Computed values

r2SCAN with spin-orbit coupling gives AuBrCl2 (C2/m, monoclinic) an E_g (r2SCAN+SOC) of 1.08 eV.
r2SCAN with spin-orbit coupling predicts that HgTl2I4 (I-4, tetragonal) has an E_g (r2SCAN+SOC) of 1.94 eV.